Q: What does r2SCAN, quasi-harmonic to first order give for K2NiF4-type barium orthostannate?
A: The r²SCAN orientation-averaged coefficient of linear thermal expansion at 300 K is 10.3 ppm/°C, the linear thermal expansivity α averaged from 300 K to 1000 K using the r2SCAN meta-GGA is 11.3 ppm/°C, the r2SCAN Grüneisen parameter γ at 300 K is 1.55 and the αV BT (300 K, r²SCAN) is 3.30 MPa/K.

Q: What does r2SCAN give for monoclinic Sc6N5 (space group No. 12)?
A: The electrical resistivity of a square nanowire 8 nm wide at 300 K (r2SCAN, with any SOC correction) is 44.3 μΩ-cm, the Drude relaxation time at 300 K (r2SCAN, with any spin-orbit correction) is 27.8 fs, the ρph(77 K) from Ziman's formula (r2SCAN, with any SOC correction) is 0.55 μΩ-cm, the Drude plasma frequency from r2SCAN, SOC-corrected where applicable is 3.03 eV, the relative temperature coefficient of the electron-phonon resistivity, d(ln ρ)/dT, at 300 K is 0.520 % per K and the resistivity anisotropy ρ_max/ρ_min (r2SCAN, with any spin-orbit correction) is 1.30.

Q: What does r2SCAN+rVV10 give for a sulvanite-type copper vanadium selenide(211) slab (remark: may be polar)?
A: The γ_surf is 0.8 J/m².

Q: What does HSE06 with spin-orbit coupling where it matters, at 300 K give for defect chalcopyrite zinc thiogallate (space group No. 82)?
A: The n-type DOS effective mass md* at the HSE06 level is 0.25 m₀.

Task: estimate the r2SCAN+rVV10 result for TlCuTiS3 (space group Cmc21).
Answer: mean atomic volume 20 Å³/atom

Q: What does r2SCAN+DMFT at 600 K with a fixed double counting, paramagnetic, with an assumed rate for phonons give for rhombohedral MnCo5Ga4 (space group No. 166) (double counting: fixed, bands: r2scan, kelvin: 600)?
A: The electrical resistivity at 600 K from dynamical mean-field theory is 165 μΩ-cm.

Task: estimate the r2SCAN+rVV10 result for tetragonal AgZn2InTe4 (space group No. 121).
Answer: hydrostatic piezoelectric coefficient dh 0.0 pC/N, highest piezoelectric charge constant in shear 0.3 pC/N and largest squared coupling factor of the thickness-shear mode 0.0 %

Task: estimate the r2SCAN, quasi-harmonic to first order result for YCu4Zn8 (space group I4/mmm).
Answer: r²SCAN orientation-averaged coefficient of linear thermal expansion at 300 K 17.8 ppm/°C, linear thermal expansivity α averaged from 300 K to 1000 K using the r2SCAN meta-GGA 18.5 ppm/°C, r2SCAN Grüneisen parameter γ at 300 K 2.04 and αV BT (300 K, r²SCAN) 5.74 MPa/K

Q: What does r2SCAN+rVV10 give for orthorhombic Bi2Te2S (space group No. 62)?
A: The density ρ is 7.51 g/cm3, the energy relative to competing phases is 60 meV/atom and the E_coh is 2.89 eV per atom.
In the lab, Bi2Te2S (tetradymite, R-3m) shows a density of 7.3 g/cm³.

Q: What does r2SCAN, quasi-harmonic to first order give for Gd3YO6 (space group R-3)?
A: The r²SCAN orientation-averaged coefficient of linear thermal expansion at 300 K is 6.6 ppm/°C, the linear thermal expansivity α averaged from 300 K to 1000 K using the r2SCAN meta-GGA is 7.67 ppm/°C, the r2SCAN Grüneisen parameter γ at 300 K is 1.27 and the αV BT (300 K, r²SCAN) is 2.78 MPa/K.

Task: estimate the r2SCAN result for cubic MgCr2S4 (magnesium thiochromite) (space group No. 227).
Answer: formation energy per atom -1.3 eV per atom

Q: What does HSE06 give for triclinic Zn6VO4(PO4)3 (space group No. 1)?
A: The calculated band gap is 5.2 eV.